With r2SCAN+rVV10, we obtain for bare Ir(111) following nitrogen adsorption, 15.7 × 10¹⁴ cm⁻² N added (0.76 nm² cell) (remark: a rebuilt layer, which a real surface needn't reach) a pre-modification mean Bader charge of surface Ir that becomes bonded to 3 added N of -0.07 e, a mean atoms-in-molecules (AIM) Bader charge after the modification for surface Ir having 3 added N in its coordination shell of 0.72 e, an initial mean bond distance to back-bonded Ir neighbors, intact bonds, for surface Ir that takes up 3 added N of 2.708 Å and a post-modification average Ir–Ir back-bond distance (unbroken bonds) at surface Ir sites with 3 added N of 2.801 Å.
Calculations on a Zn atom (bonded to 4 O; 2.58 Å from the defect) at interstitial H (charge +1; as a hydroxyl; nearest metals Zn at 2.6 Å, Ga at 2.6 Å, Zn at 2.7 Å, In at 2.8 Å and In at 3.2 Å) in amorphous InGaZnO4 (cooled at 3 K/ps) with DFT (r2SCAN) (remark: such values missed their lab check; a learned potential made the glass; includes a lasting rearrangement of the glass; the sign means little, as η is near 1) yield a ⁶⁷Zn NMR quadrupolar coupling parameter C_Q of -24.1 MHz and an asymmetry parameter of the nuclear quadrupole interaction of 0.98.
With HISS, we obtain for interstitial O in amorphous In-Ga oxide (In:Ga = 1:1) (at a site where it rests at charge 0 as a peroxide ion, with O bonded to Ga at 1.90 Å, In at 2.43 Å, and O bonded to In at 2.12 Å, In at 2.14 Å) (remark: a learned potential made the glass; not checked against measurements, and a related check on crystals missed; a single hole may be bound too weakly; one site in one model) an E_c − ε(0/−1) of 0.47 eV, an E_c − ε(−1/−2) of 1.67 eV, an ε(0/−1) − E_v of 3.03 eV and an ε(−1/−2) − E_v of 1.84 eV.
With ωB97X-D3(BJ), we obtain for the entrance-channel complex of the gas-phase AlCl3 + SiH2I2 → AlCl2I + SiH2ClI exchange reaction (singlet) a distance between the Si and Cl atoms that become bonded in the reaction of 3.39 Å and a Mayer bond order (MBO) of the Si–Cl bond created during the reaction of 0.06.
Calculations on the attack of OH⁻ in water that breaks the Si-Si dimer bond (Si(OH)-Si) of a nine-atom Si(100) cage capped with H (a silicon cluster model) (3 further explicit waters, etchant at 1 mol/L, direct path with no adduct) with PBE0-D3(BJ)/SMD//B3LYP-D4 (remark: this method missed its lab check; the change with temperature is unreliable; a lower path may exist) yield a lg(k/s⁻¹) per bond from Eyring theory at 80 °C and c(etchant) = 1 mol/L of 2.0.
Calculations on a substrate-free Hf0.5Zr0.5O2 film with a thickness of 2 cation layers, cut parallel to the (001) plane of the polar Pca21 crystal (polar axis c, Hf and Zr in alternate planes, with 2 H2O taken up on each face per 26 Å² cell) with one-shot HSE06 on r2SCAN+rVV10 orbitals and geometries (remark: this method missed its lab check; it may have no barrier to the lower form; sensitive to the arrangement of H; only metastable; the k-mesh can miss a band edge) yield a bulk-based ionization potential (IP) of the positive polar face of 6.35 eV and an ionisation energy from the bulk band edge (polarisation's negative face) of 6.68 eV.
With RPBE//rev-vdW-DF2, we obtain for the surface reaction N(CH3)3* + O* ⟶ CH3N(CH2)CH3* + OH* on the W(110) slab an E_act vs. separately adsorbed reactants of 1.57 eV.
Calculations on the gas-phase dissociative electron attachment e⁻ + TiF(NH3) → TiF⁻ + NH3 with CCSD(T)//ωB97X-D3(BJ) (remark: not checked against measurements; a ground state's spin is unsure) yield a reaction threshold energy from thermochemistry at 0 K of -0.14 eV.